Computed values

| crystal | case | theory | remark | mean ICOHP for Br-Si pairs where the added Br binds to 1 Si [eV] | ICOBI-derived mean bond order of Br–Si bonds formed by added Br having 1 Si in the first coordination shell |
|---|---|---|---|---|---|
| amorphous Si2N2O with 1.7 NH2, 3.4 OH and 3.4 NH per nm², after replacing 3.4 OH per nm² by Br | cell area 1.18 nm² | r2SCAN+rVV10 | from a provisional projection; one patch of a glass that a learned potential made; the starting surface has a lower form | -6.76 | 0.87 |